Computed values

r2SCAN meta-GGA run on Ba2ZnSn (#225), Ba-site Sr, substituted fraction x = 1/16 finished: lattice parameter a = 8.361 angstrom, average distance from the dopant site to its 8 nearest neighbors = 3.522 angstrom, ΔV/V (per-atom volumes) = -0.851 %
vdW-DF-cx run on Cd2Hg3ZnS6 (#156) finished: computed ε(lowest unoccupied) − ε(highest occupied) = 0.119 eV, computed widest band gap in the vicinity of the Fermi level = 0.367 eV
HSE06 hybrid DFT run on In3Ga4AlN8 (#160), In-site Ge (site 2 of 3), substituted fraction x = 1/9 (remark: doubtful) finished: computed widest band gap in the vicinity of the Fermi level = 0.822 eV
r²SCAN+D3(BJ) run on Ga7P4As3 (Cm), neutral As-on-P antisite (site 2 of 4), 42-atom cell, from the pure elements (remark: doubtful: it includes the strain energy of another functional's geometry) finished: E_f = 0.1 eV
r²SCAN+D3(BJ)-ATM+SOC run on Ca2Mg3Ir (#194), Ca-site Na, substituted fraction x = 1/12 (remark: doubtful: it includes the strain energy of another functional's geometry) finished: ΔE_sub = 0.7 eV
rev-vdW-DF2 run on ScV4Al8 (I4/mmm), Ga substituting for Al (10-fold site), 1 in 16 (remark: doubtful: it includes the strain energy of another functional's geometry) finished: ΔE_sub = 0.0 eV
r2SCAN meta-GGA run on Ta2NbMo3 (P4/mmm), (110) surface, 6.8 Å film finished: workfunction = 4.7 eV
DFT-LDA run on CsNaTe (P4/nmm), (100) surface, 13.1 Å film finished: electron affinity = 2.4 eV